V3ZrB4 (Pmm2, orthorhombic) | r²SCAN | ħω_p 3.06 eV | Fermi velocity vF (rms) 3.44 ×10⁵ m/s | bulk resistivity × electron mean free path 19.0 ×10⁻¹⁶ Ω m² | min. plasma freq. 2.22 eV | plasma frequency along the direction where it is highest 3.70 eV | ρ × λ (best axis) 13.9 ×10⁻¹⁶ Ω m²
IrCoSr2 (R3m, rhombohedral) | r2SCAN+rVV10 | ħω_p 2.91 eV | Fermi velocity vF (rms) 4.10 ×10⁵ m/s | bulk resistivity × electron mean free path 24.9 ×10⁻¹⁶ Ω m² | min. plasma freq. 0.57 eV | plasma frequency along the direction where it is highest 3.54 eV | ρ × λ (best axis) 16.8 ×10⁻¹⁶ Ω m²